Within DFT-HSE06, the copper-sulfur pair (Cuᵢ–S_O) in alpha-quartz silicon(IV) oxide (charge 0, spin 1/2, about C1 symmetry, nucleus: O with 2 Si at 1.62 to 1.63 Å, 4.48 Å from the atom with the most spin) (remark: this charge is never the stable one) is found to have an isotropic ¹⁷O hyperfine coupling a of -5.82 MHz, an axial ¹⁷O hyperfine coupling b (A∥ = a + 2b) of -2.20 MHz, a quadrupole coupling eQVzz/h of ¹⁷O of -4.98 MHz, a field-gradient asymmetry η of 0.34, a net spin on the atom (in its Voronoi cell) of 0.015 electrons and a net s spin on the atom (in its PAW sphere) of 0.001 electrons.